Calculated properties

| crystal | space group | system | functional | remark | result | experiment |
|---|---|---|---|---|---|---|
| CsAlTe2 | C2/c | (100) surface, 11.1 Å film | BLYP | - | electron affinity 2.11 eV | - |
| ZrMoN₂ | R3̄, No. 148 | Sc_Zr defect (site 2 of 2), on 1 of 12 sublattice sites | hybrid DFT (HSE06) | - | ΔE_sub -0.11 eV | - |
| red lead (Pb₃O₄) | - | P_O defect (site 1 of 2), on 1 of 16 sublattice sites | r2SCAN+rVV10 | - | cell spin magnetic moment 1 Bohr magnetons; maximum site-projected spin moment 0.434 Bohr magnetons | - |
| LaRu2Ga2B | P4/mmm | Sn substituting for Ga, 1 in 8 | DFT (r2SCAN) | - | ΔE_sub 0.50 eV | - |
| Sc2PbHfO6 | R3 | Cd substituting for Sc (site 2 of 2), 1 in 8 | DFT (r2SCAN) | - | unit-cell parameter a 5.579 Å; lattice parameter c 14.64 Å; doped-site bond distance d_avg, averaged over the 6 nearest neighbours 2.309 Å; ΔV_atom/V_atom 1.055 % | - |
| SrAu₂Ga₂Sn | P3̄m1, No. 164 | (112̄0)-oriented surface, 4.5 Å slab | HSE12s | - | calculated E_g 0.00 eV | - |
| IrNi₂ | I4/mmm, No. 139 | (001)-oriented surface, 5.1 Å slab | DFT-PBEsol | - | calculated E_g 0.00 eV | - |
| monoclinic NiCo₂Se₄ | - | (001)-oriented surface, 10.5 Å slab | DFT (r2SCAN) | - | density of states within about 0.2 eV of the Fermi energy 0.886 states/eV per atom | - |
| Rb₂Ag₂GeS₄ | C2/c, No. 15 | Ca_Ag defect (site 1 of 2), on 1 of 8 sublattice sites | DFT-PBEsol | - | calculated maximum bandgap in the neighbourhood of the Fermi energy 0.974 eV; calculated E_gap (HOMO-LUMO) 0.000 eV | - |
| YWN₃ | Ama2, No. 40 | (010)-oriented surface, 7.2 Å slab | hybrid DFT (HSE06) | - | IP 5.32 eV | - |
| In₂Al₂P₃As | Fmm2, No. 42 | - | DFT (r2SCAN) | - | unit-cell parameter a 8.085 Å; lattice parameter b 8.119 Å; lattice parameter c 11.48 Å | - |
| AuBi₂Te | R3̄m, No. 166 | neutral Au_Bi defect, 28-atom supercell, referenced to the pure elements | MACE-MPA-0 (machine-learned potential) | - | ΔE_f 0.62 eV | - |
| Ti₂HgCl₄ | C2/m, No. 12 | - | r2SCAN+rVV10 | doubtful: it includes the strain energy of another functional's geometry | E_form -1.51 eV/atom | - |
| stibnite antimony sulfide | Pnma, No. 62 | - | DD-RSH-CAM | - | calculated maximum bandgap in the neighbourhood of the Fermi energy 1.832 eV; calculated E_gap (HOMO-LUMO) 1.832 eV | band gap 1.72 eV (stibnite) |
| Rb₂OsCl₄Br₂ | I4/mmm, No. 139 | (101)-oriented surface, 11.6 Å slab | DFT (r2SCAN) | - | avg. NN distance r_NN 2.630 Å; film thickness (nucleus to nucleus) 8.994 Å; minimum nearest-neighbour distance 2.336 Å | - |
| Ti6N5 | C2/m | (110) surface, 12.8 Å film | r2SCAN+D3(BJ)-ATM | - | E_vac − E_F 3.29 eV | - |